Calculated properties

crystal, space group, functional, result
Al5P3Se3, Pmm2, DFT-r2SCAN, m_e* along c 0.35 mₑ; electron effective mass m_e* along the b direction 0.42 mₑ; a-axis electron effective mass 0.48 mₑ
CaLaZn4, No. 71, DFT-r2SCAN, C_abs/V of a small sphere in water (400–700 nm) 31 μm²/μm³; C_abs/V of a small sphere in water (700–1350 nm) 3.8 μm²/μm³
Cs2F6IrK, No. 225, DFT-r2SCAN, electron effective mass m* 2.70 mₑ
UBr2Cl, Cmcm, r2SCAN+rVV10 shifted to the HSE06 gap, static refractive index n(0) 2.11; high-frequency relative permittivity 4.45; refractive index at 589 nm 2.43; long-wavelength birefringence 0.342; birefringence Δn at 589 nm 1.018; optical absorption edge at 1 μm⁻¹ (direct transitions only) 1.86 eV